DFT results

crystal, space group, method, result
copper(I) phosphate, P3̄m1, GW (G₀W₀@r2SCAN), calculated band gap 1.85 eV
Zr2(PO4)2(SO4), Cc, r2SCAN, S–O nearest-neighbor distance 1.46 Å; P–O nearest-neighbor distance 1.52 Å; Zr–O nearest-neighbor distance 2.00 Å
La₁₂Ni₅In, Immm, r2SCAN, number of electrons in occupied 5s states per In atom 1.2; In 5s-band center vs. EF (occupied states) -5.33 eV; number of electrons in occupied 5p states per In atom 2.3; In 5p-band center vs. EF (occupied states) -1.22 eV
Sr4Ir, Cmce, r2SCAN+rVV10, bulk modulus B0 17 GPa
Pb3MgTa2O9, P-3m1, r2SCAN, electron DOS effective mass 0.67 m₀; CB effective density of states at 300 K 1.4e+19 cm^-3; E_CB2 − E_CB1 0.50 eV; mh 0.56 m₀; mh* (DOS) 1.3 m₀; Nv at 300 K 3.6e+19 cm^-3
LiSrNpO₅, C2/c, r2SCAN, volume per atom 15.0 Å³/atom
FeIr₅, Amm2, r2SCAN, E_f -0.01 eV per atom
Cs4AuICl2, I4/mmm, r2SCAN+rVV10, electron DOS effective mass 6.2 m₀; CB effective density of states at 300 K 3.9e+20 cm^-3; E_CB2 − E_CB1 0.00 eV; mh 1.1 m₀; mh* (DOS) 1.7 m₀; Nv at 300 K 5.3e+19 cm^-3
Ba4RhIr2O10, Cmc21, r2SCAN, average QTAIM atomic volume of Ba 22.7 Å^3; average QTAIM atomic volume of Rh 11.0 Å^3; average QTAIM atomic volume of Ir 11.5 Å^3; average QTAIM atomic volume of O 12.8 Å^3
CsBiNb₂O₇, Pmc2₁, r2SCAN, number of electrons in occupied 5p states per Cs atom 6.0; centroid of the occupied Cs 5p PDOS (E_VBM = 0) -6.30 eV; number of electrons in occupied 6s states per Bi atom 1.8; centroid of the occupied Bi 6s PDOS (E_VBM = 0) -7.64 eV; number of electrons in occupied 6p states per Bi atom 1.3; centroid of the occupied Bi 6p PDOS (E_VBM = 0) -3.23 eV
MgAg6Al6, P6/mmm, r2SCAN, electric field gradient Vzz at Mg -0.08 ×10²¹ V/m²; EFG asymmetry parameter η at the Mg site 0.00; magnitude of the Mg quadrupole coupling constant 0.405 MHz; position of the highest-frequency peak in the magnesium NQR spectrum 0.122 MHz; electric field gradient Vzz at Al 0.45 ×10²¹ V/m²; EFG asymmetry parameter η at the Al site 0.71
MoSb4O12, I4/mmm, r2SCAN+U, me* 0.48 m₀